Computed values

Si(100)-(2×1), with one OH and one H on each dimer, and every OH on the same side of the row, surface Si atom (bonded to 3 Si, and to Si of the adsorbate; 1.5 Å below the adsorbate-free surface's top heavy atom) beside reacted Si2H6 (split into SiH3 (on Si) and H4OSi (with OH from the slab, with no bond to the surface)), coverage 0.85 per nm²
functional: r2SCAN+rVV10
remark: other products may be lower
length of the shortest silicon–silicon bond: 2.36 Å
longest Si-Si bond distance: 2.41 Å
Si–Si_ads bond length: 2.34 Å